Computed values

| Formula | Space group | System | Theory | Remark | Calculated widest gap near the Fermi level [eV] | Calculated gap between filled and empty levels [eV] |
|---|---|---|---|---|---|---|
| KClF2 | R-3m | - | DD-r2SCANH | - | 8.627 | 8.627 |
| β-sodium azide | - | - | BEEF-vdW | - | 4.165 | 4.165 |
| Bi2Ge3O9 | P6_3/m | substitutional indium on the germanium site (In_Ge), 1 in every 6 substituted | HSE06 | - | 4.188 | 0.000 |
| SbTe | P-3m1 | - | r2SCANh | doubtful | 0.224 | 0.224 |